| formula | symmetry | case | functional | remark | result |
|---|---|---|---|---|---|
| H interstitial in a metal–insulator–metal stack of amorphous Al2O3 with Ru(0001) electrodes | - | 9.0 Å from the electrode's outer plane at interface 2, in the amorphous Al2O3, 10.5×10¹³ per cm² | LAK | one site in one model; the charge is unsure | q at E_F of the electrode 1 e |
| hydroxylated monoclinic HfO2(-111) surface (2.3 terminal OH/nm², 2.3 bridging OH/nm²) | - | Mo atom (in HMoO3; bonded to 3 O, and to 2 O of the surface) of the adsorbed product of the step O-MoO2Cl* + H2O → O-MoO2(OH)* + HCl (earlier: MoO2Cl2 binds at O-H and loses Cl as HCl), coverage 0.76 per nm² | r2SCAN+rVV10 | the product may have lower forms | minimum bond distance r_min(Mo–O) 1.76 Å; length of the longest molybdenum–oxygen bond 1.87 Å; length of the shortest bond from molybdenum to surface oxygen 1.79 Å; maximum Mo–O bond distance to the substrate 2.15 Å; height relative to the topmost heavy atom of the surface before adsorption 0.7 Å |
| CHC* on Mo(111) | - | 1.2 nm² cell | r2SCAN+rVV10//rev-vdW-DF2 | the surface itself rearranges | integral formation energy per adsorbate at 13.3 nm⁻², CH4(g)/H2(g) references 3.19 eV |
| surface reaction Mo(NH2)Cl3(ads) → Mo(HCl)(NH)Cl2(ads) on Mo/N-terminated β-Mo2N(001) | - | - | r2SCAN+rVV10//rev-vdW-DF2 | the same calculation in rev-vdW-DF2 missed its lab check; may include the slab's own magnetism | activation energy (E_a) relative to the adsorbed reactant state 3.06 eV |
| gaseous Ni(MeCp) | - | name: (methylcyclopentadienyl)nickel | r2SCAN-D4//ωB97X-D3(BJ) | not checked against measurements; a ground state's spin is unsure | adiabatic electron affinity EA_ad 0.90 eV; anion vertical detachment energy 1.09 eV |
| cubic Sc2O3 | Ia-3 | arsenic dopant on an oxygen site | r2SCAN with HSE06 band edges | an unsure finite-size correction; the host's gap may be too narrow; this method missed its lab check | transition level ε(5+/4+) measured from the VBM 1.58 eV; transition level ε(5+/4+) measured down from the CBM 4.11 eV; transition level ε(4+/3+) measured from the VBM 1.94 eV; transition level ε(4+/3+) measured down from the CBM 3.75 eV |
| reaction Si(OSiH3)F2-OSiH3 + HF + HCl (aq, Si-O cleavage, SiO2 cluster model) | - | 3 further explicit waters, etchant at 1 mol/L, its parts already together, associative path | ωB97M-V/SMD//B3LYP-D4 | this method missed its lab check | electronic energy of the pre-reaction complex with respect to the separated reactants -38.2 kJ mol⁻¹; relative electronic energy of TS1 (Si–F formation and H transfer, separated reactants set to zero) -22.5 kJ mol⁻¹; electronic energy of formation of the first intermediate (adduct) from the isolated reactants -53.7 kJ mol⁻¹; electronic energy change from the isolated reactants to transition state 2 (hydrogen transfer) -27.7 kJ mol⁻¹; electronic energy ΔE of intermediate 2 (adduct) referenced to the free reactants -37.3 kJ mol⁻¹; relative electronic energy of TS3 (Si-O scission, separated reactants set to zero) -30.1 kJ mol⁻¹ |
| bare Ir(111) | - | O atom (in CO; bonded to C) of the adsorbed product of the step CoCp(CO)2 → Co(C5H5)(CO)* + CO*, coverage 0.98 per nm² | r2SCAN on r2SCAN+rVV10 geometries | the product may have lower forms | ground-state QTAIM charge of O -1.11 e; final-state Bader charge of O, including the core-hole charge -0.73 e; Bader electron gain ΔN of the adsorbate in response to core ionization (overestimates the transferred charge) 0.92 |
| low-density a-InGaZnO4 model with ρ = 5.24 g·cm⁻³ | - | Ga atom (bonded to 4 O at 1.83 to 1.90 Å), defect-free, quenched sample 7 | r2SCAN with semicore states | such values missed their lab check; a learned potential made the glass | ⁷¹Ga C_Q -17.7 MHz |
| α-quartz SiO2 | - | vanadium dopant on a silicon site | r2SCAN | - | number of unpaired electrons (q = +1) 0.0; number of unpaired electrons (q = 0) 1; number of unpaired electrons (q = -1) 2; m_loc(V), q = 0, PAW-sphere projection 0.94 μ_B; m_loc(V), q = -1, PAW-sphere projection 1.81 μ_B |
| Ge(001)-(2×1) with all other surface sites capped by H | - | reaction SiHCl3(g) → SiCl3* + H* (dissociative adsorption) at the two atoms of one dimer (bare Ge and bare Ge), 2.56 nm² cell | HSE06-D3(BJ)//r2SCAN+rVV10 | not checked against measurements | E_ads before reaction (negative = bound) -0.57 eV; reaction energy ΔE, separated reactants → product -2.09 eV |
| interstitial O near the a-HfO2/a-In3GaZn2O8 interface | - | 1.0 Å into the amorphous HfO2 from interface 1, bonded to 1 In + 2 O at charge +2, bonded to 1 Hf + 1 In + 1 Zn at charge -2 | HISS | one site in one model; a metastable level in HSE06; the glass itself may hold the carrier; the same calculation in HSE06 missed its lab check | (0/-1) charge transition level above the VBM of amorphous In3GaZn2O8 2.57 eV |
| orthorhombic ordered Hf0.5Zr0.5O2 | Cmmm | carbon dopant on a hafnium site, with the pure elements as reservoirs | HSE06 | a hybrid suits this metal reservoir poorly; not checked against measurements | E_form (E_F at midgap) 9.52 eV; energetically most favorable charge state, Fermi level halfway between VBM and CBM 0.00 e; formation energy in the +4 charge state with the Fermi level at the valence band maximum 5.87 eV; formation energy in the 0 charge state with the Fermi level at the valence band maximum 9.52 eV; formation energy in the -2 charge state with the Fermi level at the valence band maximum 18.16 eV |
| SiClI2* → SiI2* + Cl* on the Si-terminated NiSi2(111) surface | - | - | r2SCAN+rVV10//rev-vdW-DF2 | the same calculation in rev-vdW-DF2 missed its lab check; a reactant or product has no intact minimum | activation energy (E_a) relative to the adsorbed reactant state 0.88 eV |
| amorphous In-Ga-Zn oxide (In:Ga:Zn = 3:1:1) | - | O atom (bonded to 3 In; 2.95 Å from the defect) at interstitial H (charge -1; as H on metal; nearest metals In at 1.7 Å, In at 2.1 Å, In at 3.1 Å, In at 3.5 Å and Ga at 4.0 Å) | LAK on r2SCAN geometries | such values missed their lab check; a learned potential made the glass; usually not the lowest form at this charge; includes a lasting rearrangement of the glass; the sign means little, as η is near 1 | C_Q(¹⁷O) -4.24 MHz |
| gaseous In(OEt) | - | name: ethoxoindium | r2SCAN-D4//ωB97X-D3(BJ) | not checked against measurements | ionisation energy (vertical) 8.38 eV; adiabatic ionization energy 8.14 eV; adiabatic electron affinity EA_ad 0.32 eV; anion vertical detachment energy 0.38 eV |
| F-covered Al(111) at a coverage of 21.8 F atoms/nm², starting from the clean surface | - | removal of one surface atom as AlF3(g), 0.83 nm² cell | r2SCAN+rVV10 | not checked against measurements; a rebuilt layer, which a real surface needn't reach; an upper bound | lowest removal energy found among the sites, with any ligands supplied by the surface 3.79 eV |
| shorted MIM structure with TiC(001) plates and a (001)-oriented P4mm BaTiO3 insulator | - | 17 cation planes thick, ending in TiO2, rock-salt TiC strained to fit the film, abrupt single-domain model, at the interface that the polarization points away from | r2SCAN+rVV10 | not checked against measurements; the electrode is strained by up to 8.2% | areal density of Ti(film)–Ti(electrode) contacts 25.4 per nm²; min. Ti–Ti contact length, film to electrode 2.97 Å; average length of contacts between film Ti and electrode Ti atoms 2.97 Å |
| a-Si3N4 surface bearing 4.3 NH2 groups and 4.3 NH groups per nm² | - | reaction Mo(CO)6 → MoC6O6(NH2)* (in which the surface's Si-N bond parts, with what it took from the surface in brackets) at a full inhibitor layer of pivalic acid (bound by tBuCOOH + NH2* → C5H9O2* + NH3; 3.4 per nm²), 1.16 nm² cell | ωB97M-V//r2SCAN+rVV10 | not checked against measurements; from a constrained structure, not a true saddle; its edge-sharing tetrahedra may be unusually reactive; one patch of a glass that a learned potential made; the slab has a lower form | E_TS relative to the separated reactants 4.66 eV; reaction barrier from the adsorbed state 5.08 eV; E_TS(inhibited) − E_TS(uninhibited), each at its best site 3.50 eV |
| Y on the Zr sublattice paired with a missing O atom at the 180° ferroelectric domain wall on (100) in polar orthorhombic (Pca2₁) ZrO2 | - | with the tetragonal pattern reversed and the polar layers in register, charge +1, defect at (0, 0, 0) and (0.25, -0.25, -0.25) of the non-polar parent's cell, 3-fold O site, one defect per 51 Å² of wall | r2SCAN on r2SCAN+rVV10 geometries | not checked against measurements; the wall slides freely from some places; the wall is held partway through a step, so it depends on the defects' spacing; uncorrected for its images' field, which can attract the wall | defect–domain-wall binding energy (positive = attractive) 0.906 eV |
| surface reaction Si(CH3)2(OC(CH3)(CHC(CH3)(O)))(ads) → Si(CH3)(OC(CH3)(CHC(CH3)(O)))(ads) + CH3(ads) on Co(0001) | - | - | rev-vdW-DF2 | - | Si-C bond length in the transition state (breaking bond) 2.25 Å; modulus of the imaginary harmonic frequency of the transition structure on a rigid slab 117 cm⁻¹; Q_ads^TS (Bader, net) -0.60 e; ΔZPE‡ (forward) -0.06 eV |
| Si(100)-2×1:H, with a single H on every dimer atom | - | reaction Si-H* + HfCp2Cl2 → Si-Hf(C5H5)Cl2* + CpH (HfCp2Cl2 = dichlorobis(cyclopentadienyl)hafnium), 1.18 nm² cell, gas at 10 Pa | transition-state theory on rev-vdW-DF2//r2SCAN+rVV10 | this method missed its lab check on sticking probabilities; with estimated vibrations | log10(net TOF / s⁻¹) at 150 °C, without competing reactions -19.6; log10(net TOF / s⁻¹) at 250 °C, without competing reactions -16.2; log10(net TOF / s⁻¹) at 350 °C, without competing reactions -13.8; log10(net TOF / s⁻¹) at 450 °C, without competing reactions -12.1 |
| SiH3SiH adsorbate on Ni-terminated δ-Ni2Si(100) (lattice axes b < a < c) | - | - | RPBE//rev-vdW-DF2 | the same calculation in rev-vdW-DF2 missed its lab check | formation energy ΔE_f with respect to gaseous SiH4 and H2 -1.49 eV |
| the gas-phase dissociative ionization e⁻ + GaF2I → GaFI⁺ + F + 2 e⁻ | - | - | r2SCAN-D4//ωB97X-D3(BJ) | not checked against measurements | thermochemical threshold at 0 K 13.26 eV |